{"formula": "InTe", "sg": "No. 194", "case": "gap: HSE06, wavelength: 589, thickness: 500", "xc": "r²SCAN with spin-orbit coupling, by independent particles and with the shift to HSE06's gap, where absorption reaches 1 per μm", "photon energy at which the absorption coefficient reaches 1 μm⁻¹ with spin-orbit coupling [eV]": 1.04}
{"formula": "AgYBaTe3", "sg": "No. 63", "case": "gap: HSE06, wavelength: 589, thickness: 500", "xc": "r²SCAN with spin-orbit coupling, by independent particles and with the shift to HSE06's gap, where absorption reaches 1 per μm", "remark": "by direct transitions alone, 0.72 eV above the indirect gap", "photon energy at which the absorption coefficient reaches 1 μm⁻¹ with spin-orbit coupling [eV]": 1.85}
{"formula": "Sr4SnTe5", "sg": "Imm2", "case": "gap: HSE06, wavelength: 589, thickness: 500", "xc": "r²SCAN with spin-orbit coupling, by independent particles and with the shift to HSE06's gap, where absorption reaches 1 per μm", "photon energy at which the absorption coefficient reaches 1 μm⁻¹ with spin-orbit coupling [eV]": 1.20}
{"formula": "InGa2Se3", "sg": "Cm", "case": "gap: HSE06, wavelength: 589, thickness: 500", "xc": "r²SCAN with spin-orbit coupling, by independent particles and with the shift to HSE06's gap, where absorption reaches 1 per μm", "photon energy at which the absorption coefficient reaches 1 μm⁻¹ with spin-orbit coupling [eV]": 1.48}